Simulation summary

We ran r²SCAN+U+rVV10 shifted to the HSE06 gap on Fe2RhCl8 in Cm and found that its calculated absorption threshold measured from the band-gap energy is 0.12 eV, its absorption threshold for vertical transitions at α = 10 μm⁻¹ is 1.40 eV, its direct contribution to the absorption coefficient at 589 nm is 4.5 per μm and its theoretical maximum power conversion efficiency of a 0.5 μm thick solar cell from direct absorption is 24.3 %.